A N–Ti defect pair (N_O–Ti_Zr) in baddeleyite (zirconia) (charge state +2, 3-fold coordinated O site, C1 symmetry) was studied in RPBE at r2SCAN's lattice, where its nitrogen–oxygen bond distance in the defect center equals 1.375 Å.
Al on Y's site next to N on O's site in cubic Y2O3 in Ia-3 (charge +2, C1 symmetry) was studied in r2SCAN meta-GGA, where its nitrogen–oxygen bond distance in the defect center equals 1.413 Å, its ⟨d(Al–O)⟩ over 3 O neighbors of the defect Al equals 1.802 Å and its net spin magnetic moment equals 1 μ_B.
A N–vacancy defect pair (N_O–Vac_In) in bixbyite indium oxide (q = 0, point group C1) was studied in HSE06 at r2SCAN's lattice, where its nitrogen–oxygen bond distance in the defect center equals 1.232 Å.